DFT results

| crystal | method | result |
|---|---|---|
| Fm-3m NbN(100) on P4/nmm NdOCl(001) | r2SCAN+rVV10 | shortest distance across the interface 2.86 Å; interface dipole barrier 0.0358 eV |
| Cu2ZnSiTe4(110) with a cubic C(110) overlayer | r2SCAN+rVV10 | shortest distance across the interface 1.99 Å |
| RbLaS2(0001) with a Co2Si(101) overlayer | r2SCAN+rVV10 | shortest distance across the interface 3.20 Å; interface dipole barrier 2.42 eV |
| La2O2Se(01-11) with a PtSe2(0001) overlayer | r2SCAN+rVV10 | shortest distance across the interface 3.02 Å; interface dipole barrier 0.561 eV |
| Ba3Nb2O8(0001) with an YPd3(111) overlayer | r2SCAN+rVV10 | shortest distance across the interface 2.51 Å; interface dipole barrier 3.79 eV |
| LaAsTe(001) with a CuAl2(101) overlayer | r2SCAN+rVV10 | shortest distance across the interface 2.62 Å; interface dipole barrier 0.769 eV |
| trigonal GeO2(10-10) with a Re(0001) overlayer, fit 2 | r2SCAN+rVV10 | shortest distance across the interface 2.13 Å |
| Fm-3m Cu(110) on Pnma Cd2GeAs4(001) | r2SCAN+rVV10 | shortest distance across the interface 2.38 Å; interface dipole barrier 0.0504 eV |
| I41md NbP(101) on P63/mmc CaIn2P2(0001), fit 2 | r2SCAN+rVV10 | shortest distance across the interface 2.54 Å; interface dipole barrier -0.118 eV |
| YCuS2(100) with an AuSn(10-10) overlayer | r2SCAN+rVV10 | shortest distance across the interface 2.54 Å; interface dipole barrier -0.257 eV |
| MgSiN2(100) with a Pt(111) overlayer | r2SCAN+rVV10 | shortest distance across the interface 2.13 Å; interface dipole barrier 1.54 eV |
| Bi4Si3O12(100) with a Ta2N(10-10) overlayer | r2SCAN+rVV10 | shortest distance across the interface 1.91 Å; interface dipole barrier -0.600 eV |
| Ca2Ge(001) with a Ca(100) overlayer | r2SCAN+rVV10 | shortest distance across the interface 2.99 Å; interface dipole barrier 0.494 eV |
| TiO2(100) (P42/mnm) with a SiTe2(01-11) overlayer | r2SCAN+rVV10 | shortest distance across the interface 1.65 Å; interface dipole barrier -0.300 eV |
| Cmmm Nb5B6(010) on P4/ncc Sr3SiO5(101) | r2SCAN+rVV10 | shortest distance across the interface 1.94 Å; interface dipole barrier 1.91 eV |
| YAlO3(100) with a NiAs(10-10) overlayer | r2SCAN+rVV10 | shortest distance across the interface 2.93 Å; interface dipole barrier -0.495 eV |